Simulation summary

Calculations on CdHgZn2Te3Se in Pm with PET-MAD-S 1.6 (machine-learned potential) yield an incompressibility of 44 GPa. With PET-MAD-S 1.6 (machine-learned potential), we obtain for ZrTi2Te4 in C2/m an incompressibility of 52 GPa. With DFT-PBEsol, we obtain for Pd2AgSn4 in R-3m an incompressibility of 89 GPa. Calculations on Sn2SSe3 in Pmn21 with PET-OMat-S+D3(BJ) (machine-learned potential) yield an incompressibility of 36 GPa. With MACE-MPA-0 (machine-learned potential), we obtain for SrY2Ni4Ga2 in C2/m an incompressibility of 76 GPa. Calculations on V2WFe4Ga in Pmmm with PET-OMat-S (machine-learned potential) yield an incompressibility of 195 GPa. Calculations on BaCa3Au2O4Cl2 in Pm with hybrid DFT (HSE06) yield an incompressibility of 54 GPa. With PET-OMAD-S (machine-learned potential), we obtain for Zr4BTe4 in C2/m an incompressibility of 58 GPa.